Calculated properties

Task: estimate the ωB97X-D3(BJ) result for the product complex of the gas-phase protolysis TaCp(CO)4 + HBr → TaBr(CO)4 + CpH (singlet).
Answer: molar entropy at 298 K and 1 bar referenced to the isolated reactants -143.9 J/(mol K) and net charge of the first reactant fragment from Hirshfeld population analysis 0.26 e

Task: estimate the ωB97X-D3(BJ) result for an intermediate of the gas-phase reaction RuCp2 + Si(OCH3)(OSiH3)3 → Ru(CH3O)Cp + Si(OSiH3)3(cyclo[CHCHCHCHCH]) (singlet, with both the old and the new bonds; second reactant: a molecular model of a methoxy group; surface modeled: silica).
Answer: molar entropy at 298 K and 1 bar referenced to the isolated reactants -241.5 J/(mol K) and net charge of the first reactant fragment from Hirshfeld population analysis 0.42 e

Task: estimate the ωB97X-D3(BJ) result for the product complex of the gas-phase ligand exchange RuHCl3 + AlH3 → RuH2Cl2 + AlH2Cl (singlet) (remark: a ground state's spin is unsure).
Answer: molar entropy at 298 K and 1 bar referenced to the isolated reactants -142.2 J/(mol K)

Task: estimate the ωB97X-D3(BJ) result for the reactant complex of the gas-phase ligand exchange TaH3Cp2 + Al(CH3)3 → TaH3(CH3)Cp + Al(CH3)2Cp (singlet).
Answer: molar entropy at 298 K and 1 bar referenced to the isolated reactants -176.1 J/(mol K), additional inter-reactant Ta–Al bond distance 3.44 Å, MBO of the extra Ta–Al bond between the two reactants 0.20, additional inter-reactant H–Al bond distance 1.79 Å, MBO of the extra H–Al bond between the two reactants 0.24 and net charge of the first reactant fragment from Hirshfeld population analysis 0.30 e